Calculated properties

TiTaO4(100) surface (Cmmm) by r2SCAN meta-GGA → work function 4.14 eV
HgSe2(100) surface (Pa-3) by r²SCAN+rVV10 → work function 4.91 eV
Nb2ZnAl5(112) surface (P4/mmm) by r2SCAN meta-GGA → work function 4.19 eV
PdAgAu(116) surface (I41/amd) by r2SCAN meta-GGA → work function 4.92 eV
ZnGaAl2(212) surface (P4/mmm) by r²SCAN+rVV10 → work function 4.14 eV
fluorite-type CuAl2 (Fm-3m), (331) surface by r2SCAN meta-GGA → work function 4.42 eV
Po3Te2 (R-3m), (01-15) surface by r²SCAN+rVV10 → work function 4.69 eV
Mg2ZnGa4(100) surface (I4/mmm) by r2SCAN meta-GGA → work function 3.42 eV